mBEEF run on Zr₃SiGe₂ (C2/c) (remark: doubtful: it includes the strain energy of another functional's geometry) finished: enthalpy of mixing ΔH_mix from the Cmcm end members ZrSi and ZrGe = 8.311 meV atom⁻¹